| formula | system | method | remark | lower bound on log₁₀(r_TiN(100)/r_Si3N4) at 350 °C | upper limit of lg(R_TiN(100)/R_Si3N4) at T = 350 °C |
|---|---|---|---|---|---|
| bare (100)-oriented TiN relative to amorphous Si3N4 with surface group densities of 4.3 nm⁻² for NH2 and 4.3 nm⁻² for NH | initial uptake of RuO4 after the inhibitor trichloro(propyl)silane (100 Pa; a full layer wherever it stays), under 10 Pa of precursor | transition-state theory on rev-vdW-DF2//r²SCAN+rVV10 (no better than guessing on published processes) | this method missed its lab check on sticking probabilities; first steps on ideal surfaces, not a film's selectivity; one patch of a glass that a learned potential made; the limits are for a further step that takes 1 s or no time; the slab has a lower form; this approach missed its lab check on selectivity; uptake on Si3N4 may be too low; uptake on TiN(100) may be too high | 9.6 | 11.4 |